{"compound": "MFM capacitor at 0 V (ferroelectric: tetragonal P4mm PbTiO3 (001), both electrodes: Pt (001))", "system": "9 cation planes thick, ending in PbO, fcc Pt strained to fit the film, abrupt single-domain model, at the interface that the polarization points away from", "method": "r2SCAN+rVV10", "remark": "not checked against measurements", "film–electrode spacing, measured from the outermost cations to the first electrode plane [Å]": 2.59, "buckling of the first electrode layer [Å]": 0.30, "areal charge density σ of the nearer electrode half from Bader analysis [e/nm²]": 0.82, "average Bader charge per O atom in the film's outermost O layer [e]": -1.06, "maximum height of the film's O atoms above its outermost cation plane [Å]": 0.45}
{"compound": "CH3C(CH)CH2* → CH3C(CH)CH* + H* on Mo(321)", "method": "harmonic transition-state theory on rev-vdW-DF2", "remark": "this method missed its lab check on barriers", "log10 k_fwd (s⁻¹) at 200 °C": 9.7, "log10 k_fwd (s⁻¹) at 300 °C": 10.3, "log10 k_fwd (s⁻¹) at 400 °C": 10.7, "log10 of the site-normalized backward rate constant in s⁻¹ at unit coverages, 300 °C": 3.0}
{"compound": "Ir", "space_group": "Fm-3m", "system": "Rh on Ir's site at the 1/2⟨110⟩ 60° dislocation, Burgers vector 1/2⟨110⟩, line along ⟨110⟩, glide plane (111), one defect per 8.1 Å of line", "method": "r2SCAN on PBEsol geometries", "remark": "this method missed its lab check in other metals", "segregation energy to the dislocation, sign chosen so that positive means attraction [eV]": 0.10}
{"compound": "beta-trisilicon tetranitride", "system": "Er_Si defect, defect charge -1, concentration 1e20 cm⁻³, carrier-phonon scattering not included", "method": "r2SCAN + T-matrix and Boltzmann transport", "remark": "this method missed its lab check on dopants that give free carriers; the defect's scattering is probably a little low; this method makes the pure crystal's conductivity far too high", "average phonon-defect scattering rate at 2 THz due to force-constant changes only [ns⁻¹]": 3.2, "average phonon-defect scattering rate at 3 THz due to force-constant changes only [ns⁻¹]": 44, "average phonon-defect scattering rate at 4 THz due to force-constant changes only [ns⁻¹]": 150, "average phonon-defect scattering rate at 6 THz due to force-constant changes only [ns⁻¹]": 250, "average phonon-defect scattering rate at 8 THz due to force-constant changes only [ns⁻¹]": 190, "average phonon-defect scattering rate at 12 THz due to force-constant changes only [ns⁻¹]": 130}
{"compound": "Si at the coincidence interface of Cu(111) with Si-terminated 3C-SiC(111)", "system": "A = 0.72 nm² per solute, coincidence lattice of 13:9 surface meshes, azimuthal rotation 13.9°, SiC strained by -1.4% and -1.4%", "method": "DFT-PBEsol", "remark": "the same calculation in r2SCAN missed its lab check; an idealized interface, with no sites tried inside the SiC; the conductor would break within itself first", "Δ(2γ_int) per solute atom in the Rice-Wang model, solute on the Cu fracture surface (negative = embrittling) [eV]": -0.13}
{"compound": "polar orthorhombic (Pca21) ZrO2 with Te on 6.25% of the cation sites", "system": "stress-free, one quasi-random Zr30Te2O64 cell, lowest unconstrained path found for polarization reversal in 32 formula units", "method": "r2SCAN+rVV10", "saddle-point volume per cation site [Å3]": 34.04, "calculated VBM–CBM gap (at the transition state) [eV]": 3.57}
{"compound": "W (110), bare", "system": "reaction AlMe2(OiPr) → AlC4H10O* + CH3* (AlMe2(OiPr) = isopropoxodimethylaluminium) at a full inhibitor layer of (dimethylamino)trimethylsilane (bound by SiMe3(NMe2) → SiC5H14N* + ½ H2; 2.0 per nm²), cell footprint 1.48 nm², gas pressure set to 10 Pa", "method": "transition-state theory on rev-vdW-DF2//r2SCAN+rVV10", "remark": "not checked against measurements; from a constrained structure, not a true saddle; other bonds change too; the top may be a constrained point on the way into the layer; with estimated vibrations", "common logarithm of the net per-site reaction rate in s⁻¹ at 150 °C, competition from other reactions ignored": -9.8, "common logarithm of the net per-site reaction rate in s⁻¹ at 250 °C, competition from other reactions ignored": -8.2, "common logarithm of the net per-site reaction rate in s⁻¹ at 350 °C, competition from other reactions ignored": -7.1}
{"compound": "amorphous oxide with a metal composition of In:Ga:Zn = 4:1:1", "system": "Zn atom (bonded to 4 O at 1.87 to 2.09 Å), undefected host, quenched structure no. 4", "method": "LAK on r2SCAN geometries", "remark": "such values missed their lab check; a learned potential made the glass", "zinc-67 quadrupolar coupling C_Q [MHz]": 33.8}
{"compound": "formation of adsorbed EtCp and SiCl3 from adsorbed cyclo[C(CH2CH3)(SiCl3)CHCHCHCH] on CsCl-type RuSi(110) terminated by both ruthenium and silicon", "method": "rev-vdW-DF2", "remark": "not checked against measurements", "reaction energy for separately adsorbed reactants and products [eV]": -1.48}
{"compound": "gas-phase reaction Si(CH3)3(NHSi(CH3)3) + cyclo[OSiH2OSiH2OSiH2OSiH2] → Si(CH3)3(NHSiH2OSiH2OSiH2OSiH2OSi(CH3)3)", "system": "second reactant: a molecular model of a siloxane ring of four Si; surface modeled: silica", "method": "PBE0-D3(BJ)//ωB97X-D3(BJ)", "remark": "not checked against measurements", "reaction enthalpy ΔH_r (298 K) [kJ/mol]": -46.2}
{"compound": "the gas-phase reaction RhHCl2 → RhCl + HCl", "method": "ωB97M-V//PBE0-D3(BJ)", "remark": "not checked against measurements; a ground state's spin is unsure; spin-orbit coupling is treated only roughly", "ΔrH(298 K) [kJ/mol]": 91.3, "Gibbs free energy of reaction at 298 K and 1 bar [kJ/mol]": 55, "Gibbs free energy of reaction at 500 K and 1 bar [kJ/mol]": 29, "Gibbs free energy of reaction at 700 K and 1 bar [kJ/mol]": 3}
{"compound": "gaseous AsH2(NEtMe)⁻", "system": "doublet, anion of: (ethylmethylamino)arsine", "method": "ωB97X-D3(BJ)", "remark": "the ion is at best metastable", "distance from the arsenic centre to a ligand hydrogen atom [Å]": 1.525, "As-N internuclear distance [Å]": 2.524, "H–As–H angle [deg]": 93, "smallest H–As–N bond angle [deg]": 83, "largest ∠H–As–N [deg]": 87}
{"compound": "TiSi2 (titanium disilicide)", "space_group": "Fddd, no. 70", "system": "free-standing wire, 0.75 nm across and running along [100],, bulk lattice parameters ordered a < b < c, periodic unit Ti5Si10 with 15 atoms", "method": "PBEsol on rescaled r2SCAN geometries", "remark": "not checked against measurements; partly reconstructed from the ideal cut", "energy per atom relative to the bulk crystal at 0 K [eV/atom]": 0.935, "excess energy normalized by the nominal surface area at 0 K [J/m²]": 2.02}
{"compound": "CH2CH2I adsorbed on Ni(111)", "method": "rev-vdW-DF2", "remark": "this method missed its lab check; some starts fell apart, so it may be short-lived", "formation energy E_f with respect to gaseous CH4, HI and H2 [eV]": 1.42}
{"compound": "bare (100)-oriented copper surface", "system": "ordered monolayer of the carboxylic acid C7H6O2 (R-COOH → RCOO* + ½ H2, R = phenyl), 4.51 × 10¹⁴ molecules/cm², 2 per cell", "method": "BEEF-vdW on rev-vdW-DF2 geometries", "remark": "this kind of calculation missed its lab check; such changes were mostly too negative", "overlayer-induced change in work function ΔW [eV]": -1.24}
{"compound": "gas-phase dissociation AlCl2(NEt2) → AlCl2 + NEt2", "method": "PBE0-D3(BJ)//ωB97X-D3(BJ)", "remark": "not checked against measurements", "bond cleavage energy at 0 K [eV]": 3.74}
{"compound": "gas-phase dissociation AsPhCl2⁺ → AsPhCl + Cl⁺", "method": "ωB97M-V//ωB97X-D3(BJ)", "remark": "not checked against measurements", "dissociation energy (T = 0 K) [eV]": 7.11}
{"compound": "SiOCN glass (H atomic fraction 11%, model stoichiometry Si40O40N18C10H14)", "system": "reaction Si-C + HF → Si-F + H-C of one molecule with one Si-C bond, at a representative 1.88 Å Si–C bond, attacked Si coordinated by 2 O, 1 N and 1 C, leaving C by 2 H and 2 Si at 106°, 106° and 129° to the bond", "method": "transition-state theory on r2SCAN+rVV10", "remark": "not checked against measurements; the glass is a bond-switching model; no tunnelling or back reaction", "common logarithm of the preexponential factor A in s⁻¹ (T = 900 °C, zero-point contribution included)": 12.8}
{"compound": "zero-bias MIM junction of FE Hf0.5Zr0.5O2(001) (Pca2_1) with W(110) on both sides", "system": "8 cation planes thick, ordered alloy, bcc W strained to fit the film, abrupt single-domain model, polarization counted from cubic fluorite, with 1/2 O removed for each outermost cation at its top interface", "method": "RPBE on r2SCAN+rVV10 geometries", "remark": "not checked against measurements", "shift in the average of the top and bottom electron barriers on switching the polarization from down to up [eV]": -0.44, "energy difference between polarization states (up minus down) [J/m²]": 0.26}
{"compound": "α-gallium mononitride", "system": "Si_Ga–H_i center, charge 0, Cs symmetry, local vibrational mode: the 3rd highest of 11", "method": "DFT (r2SCAN)", "mode kinetic energy fraction on the defect H": 0.94, "mode kinetic energy fraction on N at 1.82 Å from the defect's Si": 0.03, "polar angle θ of the displacement relative to c (defect H) [deg]": 17}
{"compound": "one indium atom on free-standing monolayer 1H-WSe2 with a vacancy of one tungsten and three of its selenium neighbours (cut from the upper face)", "method": "r2SCAN+rVV10", "remark": "not checked against measurements; leaving the opening costs more", "permeation barrier through the sheet from the upper side, relative to the adsorption site where the atom lands [eV]": 0.50, "energy barrier for penetration through the sheet from below, measured from the landing site [eV]": 0.42, "cross-layer diffusion barrier from the global-minimum site [eV]": 0.56}
{"compound": "trivalent silicon defect bonded to three oxygen atoms near the SiO2/Si(001) interface in model 4", "system": "3.8 Å into the amorphous SiO2 from interface 1, total charge 0, reaction: Si• + H2 → Si-H + H", "method": "hybrid DFT (HSE06)", "remark": "one path at one site in one model; this method missed its lab check", "initial-state energy relative to the isolated neutral dangling bond and gas-phase H2 [eV]": 0.15, "transition-state energy, E_TS, with the bare neutral dangling bond and H2 in the gas phase as the energy zero [eV]": 0.56, "final-state energy relative to the isolated neutral dangling bond and gas-phase H2 [eV]": 0.40, "ΔE of reaction, isolated reactants to isolated products [eV]": 0.26}
{"compound": "Al(CH3)F2 on Al-terminated γ-TiAl(110)", "method": "rev-vdW-DF2", "remark": "this method missed its lab check on binding energies", "G_ads (harmonic), 10 Pa, 200 °C [eV]": -0.57, "G_ads (harmonic), 10 Pa, 300 °C [eV]": -0.31, "G_ads (harmonic), 10 Pa, 400 °C [eV]": -0.05}
{"compound": "layered hexagonal AlN doped with 33.3 cat% Gd, held flat", "system": "fully relaxed, single Al32Gd16N48 SQS", "method": "HSE06 on r2SCAN+rVV10 geometries", "remark": "this method missed its lab check; 4f levels left out", "calculated VBM–CBM gap (counting any defect levels) [eV]": 2.29}
{"compound": "NbC (columbium carbide)", "space_group": "Fm-3m, no. 225", "system": "1/2[110](001) slip", "method": "DFT (r2SCAN)", "slip vector magnitude [Å]": 3.169}
{"compound": "amorphous HfO2 surface bearing 6.7 OH groups per nm²", "system": "reaction O-H* + MoCl5 → O-MoCl4* + HCl at a full inhibitor layer of acetic acid (bound by AcOH + OH* → C2H3O2* + H2O; 6.7 per nm²), less one molecule per cell,, 1.19 nm² supercell", "method": "r2SCAN+rVV10", "remark": "not checked against measurements; a surface atom is drawn up, over an unknown barrier; one patch of a glass that a learned potential made; other bonds change too", "reaction energy to the adsorbed products, relative to the separated reactants [eV]": -1.50, "reaction energy to the fully separated products, referenced to the separated reactants [eV]": -1.05}
{"compound": "Si-Si bond-breaking attack of HF2⁻(aq) on the SiH2(OH)-SiH3 cluster model of silicon", "system": "associative pathway, 3 additional explicit waters, etchant concentration 1 mol/L", "method": "r2SCAN-D4/SMD//B3LYP-D4", "remark": "this method missed its lab check; the change with temperature is unreliable", "log10 of the reaction rate per bond in 1/s from the Eyring equation at 80 °C with 1 M etchant": 3.1}
{"compound": "Al7N8Sc", "space_group": "Cm, no. 8", "system": "Sb_Al defect, chemically ordered alloy, 2a site, 4 N neighbors, mean bond length 1.91 Å", "method": "DD-RSH-CAM", "remark": "a charge may not be stable; a further charge may be stable", "minimum stable charge state [e]": -4}
{"compound": "Pt_3 cluster on graphene", "system": "lowest-energy isomer identified, without surface reaction", "method": "DFT-PBEsol", "remark": "the same calculation in r2SCAN+rVV10 missed its lab check", "average adatom–adatom binding energy per atom of the cluster, isolated-adatom reference (positive = attractive) [eV]": 1.35, "single-atom removal energy, referenced to an isolated adatom on the surface [eV]": 2.74, "energy per atom relative to the bulk metal [eV]": 2.95}
{"compound": "amorphous In-Ga-Zn oxide (In:Ga:Zn = 4:2:3)", "system": "O atom (bonded to 1 In, 1 Ga and 1 Zn; 2.92 Å from the defect) at interstitial H (charge +1; as a hydroxyl; nearest metals Zn at 2.3 Å, Zn at 2.4 Å, In at 2.7 Å, In at 2.8 Å and Ga at 2.9 Å)", "method": "DFT (r2SCAN)", "remark": "not checked against measurements; a learned potential made the glass; the structure isn't a minimum in HSE06; includes a lasting rearrangement of the glass; without the cell's charged background, about 0.2 eV higher per unit of positive charge; with the core hole its sign may differ", "O 1s binding energy shift in the initial-state approximation, relative to the O mean in the pristine film [eV]": -0.12, "O 1s BE shift (initial state only, same atom, defective minus pristine) [eV]": 0.01}
{"compound": "a-InZnO (In:Zn = 1:1)", "system": "In atom (neighbours O at 2.11, 2.16, 2.18, 2.30, 2.45 and 2.47 Å; nearest metal Zn at 2.95 Å), undefected host, quenched structure no. 3", "method": "r2SCAN ΔSCF", "remark": "not checked against measurements; a learned potential made the glass", "In 3d core-level shift (CLS) from the mean In binding energy in the pristine film [eV]": 0.62}
{"compound": "(0001)-oriented wurtzite Al0.67Sc0.33N between shorted (110)-oriented niobium electrodes", "system": "thickness 8 cation layers, zigzag-chain ordering of the minority cation, bcc-Nb strained to the film's in-plane lattice, single domain, abrupt interfaces", "method": "RPBE on r2SCAN+rVV10 geometries", "remark": "the same calculation in HSE06 missed its lab check; the electrode is strained by up to 5.1%", "E_C − E_F at the interface that the polarisation points away from [eV]": 0.67, "n-type Schottky barrier with polarisation pointing towards the interface [eV]": 0.76, "hole SBH at the interface on the tail side of the polarization vector [eV]": 2.30, "hole Schottky barrier height with polarization pointing toward the interface [eV]": 2.21}